{"compound": "B₂Ca₃Pt₆Si", "space_group": "R3̄m", "method": "r2SCAN", "remark": "metallic, and in good metals electrons carry most of the heat", "bulk over shear modulus": 2.15, "longitudinal sound speed [km/s]": 4.57, "transverse sound speed [km/s]": 2.45, "mean sound speed [km/s]": 2.74, "Debye temperature [K]": 323, "minimum lattice thermal conductivity [W/(m K)]": 0.83}
{"compound": "ScCuAgZn", "space_group": "F-43m", "method": "r2SCAN", "shear modulus [GPa]": 22.9, "Young's modulus [GPa]": 64.0, "Poisson ratio": 0.40, "density [g/cm³]": 7.32, "hydrostatic bulk modulus [GPa]": 104, "universal anisotropy index": 1.3}